Simulation summary

Within r2SCAN, a Ge_In center in InGaSb2 (space group P-4m2, no. 115) (25% Ge) is found to have a unit-cell parameter a of 4.470 Å, a c-axis lattice parameter of 12.71 Å, an average bond length at the dopant site (4 nearest neighbors) of 2.729 Å and an atomic volume change ΔΩ/Ω0 of -0.683 %. SnGe3 (space group R3m, no. 160) was studied in PBEsol, where its formation energy per atom equals 0.04 eV per atom.